HSE06+D3(BJ) gives TaVCSe2 (P3m1) a formation energy from the elements of -0.83 eV per atom.